{"formula": "O⁻ formation from gaseous WO₂I₂ by electron-induced ion-pair dissociation, leaving WOI₂⁺", "xc": "r2SCAN-D4//ωB97X-D3(BJ)", "remark": "not checked against measurements", "thermodynamic energy threshold E_thr at 0 K [eV]": 13.80}
{"formula": "process e⁻ + Bi(SH)₃ → Bi(SH)₂⁻ + SH (DEA, gas phase)", "xc": "PBE0-D3(BJ)//ωB97X-D3(BJ)", "remark": "not checked against measurements", "thermodynamic energy threshold E_thr at 0 K [eV]": 0.40}
{"formula": "the gas-phase dissociative electron attachment e⁻ + GaHCl → GaCl + H⁻", "xc": "B2GP-PLYP-D3(BJ)//ωB97X-D3(BJ)", "remark": "not checked against measurements", "thermodynamic energy threshold E_thr at 0 K [eV]": 0.39}
{"formula": "gas-phase dissociative ionization e⁻ + W(tBu)F5 → WF5 + tBu⁺ + 2 e⁻", "xc": "ωB97M-V//ωB97X-D3(BJ)", "remark": "not checked against measurements", "thermodynamic energy threshold E_thr at 0 K [eV]": 8.28}
{"formula": "the gas-phase dissociative ionization e⁻ + CHF2CHF → CHF2⁺ + CHF + 2 e⁻", "case": "parent molecule: 1,2,2-trifluoroethyl radical", "xc": "CCSD(T)//ωB97X-D3(BJ)", "remark": "not checked against measurements", "thermodynamic energy threshold E_thr at 0 K [eV]": 12.36}
{"formula": "the gas-phase dissociative electron attachment e⁻ + Ge(SH) → Ge⁻ + SH", "xc": "B2GP-PLYP-D3(BJ)//ωB97X-D3(BJ)", "remark": "not checked against measurements", "thermodynamic energy threshold E_thr at 0 K [eV]": 2.16}
{"formula": "dissociative attachment process e + SF₅ → F⁻ + SF₄ in the gas phase", "xc": "B2GP-PLYP-D3(BJ)//ωB97X-D3(BJ)", "remark": "not checked against measurements", "thermodynamic energy threshold E_thr at 0 K [eV]": -1.74}
{"formula": "dissociative electron ionisation of isolated SnF(NH₂)₂ (products: SnF(NH₂), NH₂⁺, 2 e⁻)", "xc": "B2GP-PLYP-D3(BJ)//ωB97X-D3(BJ)", "remark": "not checked against measurements", "thermodynamic energy threshold E_thr at 0 K [eV]": 12.13}
{"formula": "dissociative electron capture by gaseous BClI₂ to give BI₂⁻ and atomic chlorine", "xc": "B2GP-PLYP-D3(BJ)//ωB97X-D3(BJ)", "remark": "not checked against measurements", "thermodynamic energy threshold E_thr at 0 K [eV]": 3.14}
{"formula": "dissociative electron capture by gaseous IrO₂F to give IrOF⁻ and atomic oxygen", "xc": "B2GP-PLYP-D3(BJ)//ωB97X-D3(BJ)", "remark": "not checked against measurements", "thermodynamic energy threshold E_thr at 0 K [eV]": 2.23}
{"formula": "gas-phase reaction e + HfF₄(CO) → HfF₃(CO) + F⁺ + 2e", "xc": "PBE0-D3(BJ)//ωB97X-D3(BJ)", "remark": "not checked against measurements", "thermodynamic energy threshold E_thr at 0 K [eV]": 23.66}
{"formula": "gas-phase ion-pair formation e⁻ + TaF4(NHMe) → TaF3(NHMe)⁺ + F⁻ + e⁻", "xc": "r2SCAN-D4//ωB97X-D3(BJ)", "remark": "not checked against measurements", "thermodynamic energy threshold E_thr at 0 K [eV]": 9.45}
{"formula": "non-resonant production of the La⁺/H⁻ ion pair by electron impact on gaseous LaH", "xc": "ωB97M-V//ωB97X-D3(BJ)", "remark": "not checked against measurements; spin-contaminated; an atom's spin-orbit lowering may be too small", "thermodynamic energy threshold E_thr at 0 K [eV]": 7.43}
{"formula": "gas-phase dissociative ionization e⁻ + SiH2(OSiMe3) → SiH2 + OSiMe3⁺ (rearranged) + 2 e⁻", "xc": "r2SCAN-D4//ωB97X-D3(BJ)", "remark": "not checked against measurements", "thermodynamic energy threshold E_thr at 0 K [eV]": 10.78}
{"formula": "dissociative (e,2e) reaction of gas-phase InCl₂(OCH₂CF₃) leading to neutral InCl₂ and structurally rearranged OCH₂CF₃⁺", "xc": "PBE0-D3(BJ)//ωB97X-D3(BJ)", "remark": "not checked against measurements", "thermodynamic energy threshold E_thr at 0 K [eV]": 10.84}
{"formula": "I⁻ production from gas-phase ICl by electron attachment with Cl atom loss", "xc": "ωB97M-V//ωB97X-D3(BJ)", "remark": "not checked against measurements", "thermodynamic energy threshold E_thr at 0 K [eV]": -0.89}
{"formula": "the gas-phase dissociative ionization e⁻ + MoCp(allyl) → MoCp + allyl⁺ + 2 e⁻", "xc": "ωB97M-V//ωB97X-D3(BJ)", "remark": "not checked against measurements; a ground state's spin is unsure", "thermodynamic energy threshold E_thr at 0 K [eV]": 11.77}
{"formula": "gas-phase dissociative attachment (e + B₂(OH)₄ → OH⁻ + HOBB(OH)₂)", "case": "parent molecule: tetrahydroxydiboron", "xc": "ωB97M-V//ωB97X-D3(BJ)", "remark": "not checked against measurements", "thermodynamic energy threshold E_thr at 0 K [eV]": 4.63}
{"formula": "dissociative electron capture by gaseous BCl₂(NCO) to give BCl(NCO)⁻ and atomic chlorine", "xc": "CCSD(T)//ωB97X-D3(BJ)", "remark": "not checked against measurements", "thermodynamic energy threshold E_thr at 0 K [eV]": 3.68}
{"formula": "the gas-phase dissociative ionization e⁻ + InMe2(OSiMe3) → InMe(OSiMe3)⁺ + CH3 + 2 e⁻", "xc": "PBE0-D3(BJ)//ωB97X-D3(BJ)", "remark": "not checked against measurements", "thermodynamic energy threshold E_thr at 0 K [eV]": 8.93}
{"formula": "the gas-phase dissociative ionization e⁻ + Zr(iPr)(OMe)3 → Zr(OMe)3 + iPr⁺ + 2 e⁻", "xc": "B2GP-PLYP-D3(BJ)//ωB97X-D3(BJ)", "remark": "not checked against measurements", "thermodynamic energy threshold E_thr at 0 K [eV]": 10.02}
{"formula": "gas-phase dissociative electron attachment e⁻ + GeCl3(OEt) → GeCl3⁻ + OEt", "xc": "ωB97M-V//ωB97X-D3(BJ)", "remark": "not checked against measurements; a structure keeps a stray imaginary mode", "thermodynamic energy threshold E_thr at 0 K [eV]": -0.30}
{"formula": "gas-phase reaction e + SeHCl → SeH + Cl⁺ + 2e", "xc": "CCSD(T)//ωB97X-D3(BJ)", "remark": "not checked against measurements", "thermodynamic energy threshold E_thr at 0 K [eV]": 15.35}
{"formula": "gas-phase dissociative ionization e⁻ + HfCpH3 → HfCpH2 + H⁺ + 2 e⁻", "xc": "B2GP-PLYP-D3(BJ)//ωB97X-D3(BJ)", "remark": "not checked against measurements", "thermodynamic energy threshold E_thr at 0 K [eV]": 16.88}
{"formula": "gas-phase ion-pair formation e⁻ + Mo(O)EtCl → MoOCl⁻ + C2H5⁺ + e⁻", "xc": "B2GP-PLYP-D3(BJ)//ωB97X-D3(BJ)", "remark": "not checked against measurements; a ground state's spin is unsure", "thermodynamic energy threshold E_thr at 0 K [eV]": 9.37}
{"formula": "dissociative electron ionisation of an isolated TiF₂Cl₂ molecule into TiFCl₂⁺, atomic fluorine and 2 outgoing electrons", "xc": "r2SCAN-D4//ωB97X-D3(BJ)", "remark": "not checked against measurements", "thermodynamic energy threshold E_thr at 0 K [eV]": 14.63}
{"formula": "gas-phase dissociative ionization e⁻ + Ru(allyl)2 → Ru(allyl)⁺ + allyl + 2 e⁻", "xc": "ωB97M-V//ωB97X-D3(BJ)", "remark": "not checked against measurements; unsure, as CCSD(T) disagrees; a ground state's spin is unsure", "thermodynamic energy threshold E_thr at 0 K [eV]": 9.55}
{"formula": "gas-phase dissociative ionization e⁻ + CuCp(NMe3) → CuCp⁺ + NMe3 + 2 e⁻", "xc": "r2SCAN-D4//ωB97X-D3(BJ)", "remark": "not checked against measurements", "thermodynamic energy threshold E_thr at 0 K [eV]": 9.13}
{"formula": "gas-phase dissociative electron attachment e⁻ + RhCp(CO)(PF3) → RhCp(PF3)⁻ + CO", "xc": "ωB97M-V//ωB97X-D3(BJ)", "remark": "not checked against measurements; far from the other functionals", "thermodynamic energy threshold E_thr at 0 K [eV]": 0.46}
{"formula": "gas-phase dissociative ionization e⁻ + SiMe3(OPh) → SiMe3 + OPh⁺ + 2 e⁻", "xc": "ωB97M-V//ωB97X-D3(BJ)", "remark": "not checked against measurements", "thermodynamic energy threshold E_thr at 0 K [eV]": 12.97}
{"formula": "reaction In(NCO)₃(g) + e⁻ → In(NCO)₂⁺(g) + NCO(g) + 2e⁻", "xc": "r2SCAN-D4//ωB97X-D3(BJ)", "remark": "not checked against measurements", "thermodynamic energy threshold E_thr at 0 K [eV]": 11.53}
{"formula": "the gas-phase dissociative electron attachment e⁻ + Ti(NMe2)(OH) → Ti(NMe2) + OH⁻", "xc": "PBE0-D3(BJ)//ωB97X-D3(BJ)", "remark": "not checked against measurements; a ground state's spin is unsure", "thermodynamic energy threshold E_thr at 0 K [eV]": 3.51}